{"compound": "polar orthorhombic (Pca21) Hf₀.₅Zr₀.₅O₂ with Ge on 3.12% of the cation sites", "system": "stress-free, one quasi-random Zr16Hf15GeO64 cell, uniform polarization reversal through the tetragonal structure", "method": "HSE06 on r2SCAN+rVV10 geometries", "remark": "not checked against measurements", "activation barrier for ferroelectric switching [meV per formula unit]": 33.5}